Simulation summary

[Ce(H3SiO4)2(H2O)6]⁺ dissolved in water, square antiprismatic, doublet, ligand bound by 2 O, protonated at O ×6; ligand, in any protonation state: silicate / B3LYP-D4/C-PCM with 12 explicit outer waters / average distance between Ce and the ligand's coordinating O 2.349 angstrom / mean Ce–O(water) bond distance 2.664 angstrom / number of H-bonds donated by the solute to the outer waters 14 / hydrogen-bond number NHB (donor: outer waters, acceptor: solute) 7